[GW (G₀W₀@r2SCAN)] ordered GaSb₀.₇₅As₀.₂₅ in I4̄2m: calculated bandgap = 0.84 eV; vs expt.: GaSb0.75As0.25 (alloy, F-43m): band gap = 0.68 eV (polycrystal, 300 K, optical)
[HSE06] delafossite LuAgO₂: calculated bandgap = 3.50 eV